DFT results

According to r2SCAN with HSE06 band edges, Co on the Zn site in tetragonal Zn2SiO4 (I-42d) has a photoluminescence linewidth at 300 K for recombination of a conduction-band electron with the defect in charge state +1 of 0.66 eV.
According to r2SCAN with HSE06 band edges, Ce on the Ho site in zircon-type HoAsO4 has a PL FWHM (300 K, hole capture, initial charge 0) of 0.60 eV.
At the DFT-HSE06 level, Zr on the Zn site in ZnTe shows a PL FWHM (300 K, hole capture, initial charge 0) of 0.21 eV.
According to r2SCAN with HSE06 band edges, N on the O site in monoclinic Sr4AlNbO8 (P21/c) (site multiplicity 4, Wyckoff letter e, coordinates 0.05 0.71 0.87) (remark: further charges may be stable) has a photoluminescence linewidth at 300 K for recombination of a conduction-band electron with the defect in charge state 0 of 0.75 eV.
At the r2SCAN+rVV10 with HSE06 band edges level, P on the Se site in monoclinic GaSe (C2/m) (4i site at (0.34, 0, 0.32)) shows a photoluminescence linewidth at 300 K for recombination of a conduction-band electron with the defect in charge state 0 of 0.33 eV.
According to r2SCAN with HSE06 band edges, Mg on the Ga site in orthorhombic Sr2LaGaO5 (Fmmm) has a photoluminescence linewidth at 300 K for recombination of a conduction-band electron with the defect in charge state 0 of 0.67 eV.
At the r2SCAN with HSE06 band edges level, Ni on the Zn site in orthorhombic HgZnS2 (Pmn21) (remark: further charges may be stable) shows a photoluminescence linewidth at 300 K for recombination of a conduction-band electron with the defect in charge state +1 of 0.28 eV.
According to r2SCAN with HSE06 band edges, Pd on the Ti site in rutile TiO2 (P42/mnm) (remark: further charges may be stable) has a PL FWHM (300 K, hole capture, initial charge -1) of 0.61 eV.